Simulation summary

When Al₄GeAs₂I₂ in I4̄m2, no. 119 is calculated with r2SCAN+rVV10, the magnetic moment is 0.00 Bohr magnetons per atom.
We ran PBE on Pt₂Be in Fm3̄m, no. 225 and found that its magnetic moment is 0.00 Bohr magnetons per atom.
When PbVO₃Cl in Pnma, no. 62 is calculated with r2SCAN+rVV10, the magnetic moment is 0.00 Bohr magnetons per atom.
When In₂ZrBr₆ in P4/mnc, no. 128 is calculated with r2SCAN+rVV10, the magnetic moment is 0.00 Bohr magnetons per atom.
We ran r2SCAN on ZrNi₄In in F4̄3m, no. 216 and found that its magnetic moment is 0.04 Bohr magnetons per atom.
When AcPdBi in P6₃/mmc, no. 194 is calculated with r2SCAN, the magnetic moment is 0.00 Bohr magnetons per atom.
When CrB-type ThPt is calculated with PBE, the magnetic moment is 0.00 Bohr magnetons per atom.
We ran PBE on La₂Cu₂Ag in I4/mmm, no. 139 and found that its magnetic moment is 0.00 Bohr magnetons per atom.
We ran r2SCAN on Y₂Fe₂Br in P6̄m2, no. 187 (remark: the magnetic order is undecided) and found that its magnetic moment is 0.00 Bohr magnetons per atom.
When LaMg2Pd in Cmcm is calculated with r2SCAN, the magnetic moment is 0.00 Bohr magnetons per atom.
We ran r2SCAN on B20 RuGe in P213 and found that its magnetic moment is 0.00 Bohr magnetons per atom.
When CdGeI₃ in P3̄1m, no. 162 is calculated with r2SCAN+D4, the magnetic moment is 0.00 Bohr magnetons per atom.
We ran r2SCAN on Sr₂IrB in P3̄m1, no. 164 and found that its magnetic moment is 0.00 Bohr magnetons per atom.
We ran r2SCAN+rVV10 on NbVO₅ in Pnma, no. 62 and found that its magnetic moment is 0.00 Bohr magnetons per atom.
When TlBiF₄ in P4/mmm, no. 123 is calculated with r2SCAN, the magnetic moment is 0.00 Bohr magnetons per atom.
When KBeSb in P63/mmc is calculated with r2SCAN+rVV10, the magnetic moment is 0.00 Bohr magnetons per atom.